Simulation summary

We ran DD-PBE0 on HSE06 geometries on a Fe interstitial defect (Fe_i) in wurtzite GaN (charge +1, spin 3/2, about C3v symmetry, nucleus: Ga with 4 N at 1.86 to 2.09 Å and 1 Fe at 2.29 Å, 2.29 Å from the atom with the most spin, mean of 3 alike) (remark: the isotropic part lacks core polarization) and found that its isotropic hyperfine parameter a(⁶⁹Ga) is -35.8 MHz and its axial hyperfine coupling constant b of ⁶⁹Ga (with A∥ = a + 2b) is 0.56 MHz.